formula; space group; theory; result
Na4ScNp3S8; R-3m; r2SCAN shifted to the HSE06 gap; "refractive index for 589 nm light polarised normal to the c axis 3.31; index of refraction along c at a wavelength of 589 nm 2.33"
Pd4Cu5B; C2/m; r²SCAN; average volume per atom 13 Å³/atom
Rh2SbAs; P21/m; HSE06; calculated band-gap energy (incl. SOC) 0.00 eV
La3In2Al2; C2/m; r²SCAN; "resistivity × MFP, worst axis 34.5 ×10⁻¹⁶ Ω m²; transport spin polarisation 12 %"
La4Ni3Ge; Pmm2; r²SCAN; "La 5d projected DOS at the Fermi level (states/eV per La atom) 0.85; La 4f projected DOS at the Fermi level (states/eV per La atom) 0.070; Ni 3d projected DOS at the Fermi level (states/eV per Ni atom) 0.47; Ge 4s projected DOS at the Fermi level (states/eV per Ge atom) 0.008; Ge 4p projected DOS at the Fermi level (states/eV per Ge atom) 0.21"
Au2Te3Se; P-1; r2SCAN+rVV10; average volume per atom 25 Å³/atom
Zr3Fe4As4; Pm; r²SCAN; "ωp 1.02 eV; √⟨v_F²⟩ 1.61 ×10⁵ m/s; ρλ 81.8 ×10⁻¹⁶ Ω m²; minimum plasma frequency 0.76 eV; maximum Drude plasma frequency 1.17 eV; ρλ along the most favorable axis 64.5 ×10⁻¹⁶ Ω m²"
In2NpCl8; C2/m; r2SCAN+rVV10; "300 K effective density of valence-band states NV 9e+19 cm⁻³; E(VB) − E(VB−1) in the spin channel of the valence-band maximum 0.27 eV; ΔE to VB top of opposite spin 0.85 eV"
LiTlMoO4; Cm; r²SCAN; "O 2p orbital occupancy per atom 4.8; VBM-referenced center of mass of the occupied O 2p partial DOS -2.08 eV"
CaCo2GeP; I4mm; r²SCAN; "principal EFG component Vzz at the Ca site -1.25 ×10²¹ V/m²; ηQ(Ca) 0.22; Ca quadrupolar coupling constant CQ (absolute value) 1.23 MHz; highest zero-field quadrupole resonance frequency of the Ca nuclei 0.262 MHz; principal EFG component Vzz at the Co site -2.37 ×10²¹ V/m²; ηQ(Co) 0.46"
LaHf5; P-62m; r²SCAN; "interband ε2 at 3 eV 17; interband ε2 at 5 eV 6.1"
Ti3S; P42/n; r²SCAN; "Ti 3d orbital occupancy per atom 3.1; barycentre of the filled part of the Ti 3d band referenced to the Fermi energy -1.55 eV; S 3p orbital occupancy per atom 4.5; barycentre of the filled part of the S 3p band referenced to the Fermi energy -6.41 eV"